Calculated properties

Within DFT-PBEsol, Co2CuIn2 (I4/mmm) (+2.4% uniaxial strain along [100], other dimensions held) is found to have a mean nearest-neighbour (NN) spacing of 2.626 angstrom, a shortest center-to-vertex distance in the Co coordination polyhedron of 2.440 angstrom and a d_max from Co to its first coordination shell of 3.054 angstrom.
Within DFT-PBEsol, tetragonal Ru3CoPtNi (P4mm) (lattice parameters set to Fe3CoPtNi values) is found to have a mean nearest-neighbour (NN) spacing of 2.484 angstrom and an average nearest-neighbor distance at the 12-coordinate Ru site of 2.567 angstrom.
Within DFT-r2SCAN, tetragonal HfPdCu (I4mm) (ε_biax = -1.5% in the (110) plane, all other strains zero) is found to have a mean nearest-neighbour (NN) spacing of 2.720 angstrom, a shortest center-to-vertex distance in the Hf coordination polyhedron of 2.725 angstrom and a d_max from Hf to its first coordination shell of 2.761 angstrom.
Sn3Ge2 (Cm) (+3.6% shear strain between [100] and [010]) was studied in DFT-r2SCAN, where its mean nearest-neighbour (NN) spacing equals 2.801 angstrom, its shortest center-to-vertex distance in the Sn coordination polyhedron equals 2.804 angstrom and its d_max from Sn to its first coordination shell equals 3.590 angstrom.
Within DFT-HSE06, a sheet of NbSe2Cl2 (+2% uniaxial strain in its plane, at right angles to a shortest lattice vector, other dimensions held) is found to have a mean nearest-neighbour (NN) spacing of 2.469 angstrom, a separation of the outermost nuclei along the surface normal of 4.307 angstrom, a shortest center-to-vertex distance in the Nb coordination polyhedron of 2.600 angstrom and a d_max from Nb to its first coordination shell of 2.974 angstrom.
alpha-tin selenide (uniaxial ε_[001] = +1.5%, ε⊥ = 0) was studied in r²SCAN+rVV10, where its mean nearest-neighbour (NN) spacing equals 2.760 angstrom, its shortest center-to-vertex distance in the Se coordination polyhedron equals 2.760 angstrom and its d_max from Se to its first coordination shell equals 2.774 angstrom.
trigonal LaLuCu2Ni2 (P-3m1) (lattice parameters set to LaScCu2Ni2 values) was studied in DFT-r2SCAN, where its mean nearest-neighbour (NN) spacing equals 2.586 angstrom and its average nearest-neighbor distance at the 12-coordinate Lu site equals 2.820 angstrom.
tetragonal ordered Sr2Zn0.5Cd0.5Si2OS6 (P-4) (uniaxial ε_[100] = +3%, ε⊥ = 0) was studied in DFT-HSE06, where its mean nearest-neighbour (NN) spacing equals 2.189 angstrom, its shortest center-to-vertex distance in the Si coordination polyhedron equals 1.672 angstrom and its d_max from Si to its first coordination shell equals 1.674 angstrom.